Calculated properties

| Formula | Space group | Case | Functional | Remark | Result | experiment |
|---|---|---|---|---|---|---|
| Al2 Ca2 Ga1 | C2/m | (010) facet, 4.5 Å thick film | PBEsol | - | density of electronic states g(E) within roughly 0.2 eV on either side of the Fermi level 0.576 states/eV per atom | - |
| Ga3 Sr2 | Fdd2 | (100) facet, 7.8 Å thick film | HSE06 | - | density of electronic states g(E) within roughly 0.2 eV on either side of the Fermi level 0.488 states/eV per atom | - |
| Hf8 Si1 | I4/mmm | - | MS0 | - | density of electronic states g(E) within roughly 0.2 eV on either side of the Fermi level 0.888 states/eV per atom | - |
| Cu2 Pd1 Sc2 | I4/mmm | - | r2SCAN+SOC | - | density of electronic states g(E) within roughly 0.2 eV on either side of the Fermi level 0.411 states/eV per atom | - |
| Cu2 Ge2 Ni3 | R-3m | (10-11) facet, 10.1 Å thick film | r2SCAN | - | density of electronic states g(E) within roughly 0.2 eV on either side of the Fermi level 0.599 states/eV per atom | - |
| Al1 Ba1 Ga1 | P-6m2 | - | vdW-DF-C09 | - | density of electronic states g(E) within roughly 0.2 eV on either side of the Fermi level 0.661 states/eV per atom; Fermi velocity averaged over the Fermi surface 3.114 10⁵ m/s | - |
| MgAg2Cu | Fm-3m | (110) surface, 4.4 Å film | r2SCAN | doubtful | density of electronic states g(E) within roughly 0.2 eV on either side of the Fermi level 0.377 states/eV per atom | - |
| AlB2-type YB2 | - | (10-11) facet, 6.8 Å thick film | SG4 | - | density of electronic states g(E) within roughly 0.2 eV on either side of the Fermi level 0.449 states/eV per atom | - |
| Hf2 Mg1 Zr1 | P4mm | - | r2SCAN | - | density of electronic states g(E) within roughly 0.2 eV on either side of the Fermi level 0.896 states/eV per atom; Fermi velocity averaged over the Fermi surface 2.826 10⁵ m/s | - |
| GaGe2Sb | I-42d | (110) surface, 8.4 Å film | HSE06 | - | density of electronic states g(E) within roughly 0.2 eV on either side of the Fermi level 0.054 states/eV per atom | - |
| TiFePt2 | I4/mmm | - | WC | - | density of electronic states g(E) within roughly 0.2 eV on either side of the Fermi level 0.626 states/eV per atom; Fermi velocity averaged over the Fermi surface 4.046 10⁵ m/s; spin polarization around the Fermi energy -33.06 %; max. atomic spin moment m_s 2.644 Bohr magnetons | - |
| Cu1 La8 Sn2 | P-1 | (010) facet, 12.9 Å thick film | SG4 | - | density of electronic states g(E) within roughly 0.2 eV on either side of the Fermi level 0.994 states/eV per atom | - |
| Fe2 Sn1 U2 | P4/mbm | - | r2SCAN | - | density of electronic states g(E) within roughly 0.2 eV on either side of the Fermi level 0.633 states/eV per atom | - |
| Sc3SiSe2 | Immm | (100) surface, 7.6 Å film | r2SCAN | - | density of electronic states g(E) within roughly 0.2 eV on either side of the Fermi level 0.495 states/eV per atom | - |
| CeCu2In | Fm-3m | - | r2SCAN | - | density of electronic states g(E) within roughly 0.2 eV on either side of the Fermi level 1.288 states/eV per atom; Fermi velocity averaged over the Fermi surface 1.910 10⁵ m/s; spin polarization around the Fermi energy 58.41 %; max. atomic spin moment m_s 0.387 Bohr magnetons | ordered moment 0.1 μB (for Ce) |
| Ce1 Sn1 | P6_3/mmc | (10-10) facet, 11.3 Å thick film | HSE06 | doubtful | density of electronic states g(E) within roughly 0.2 eV on either side of the Fermi level 1.750 states/eV per atom | - |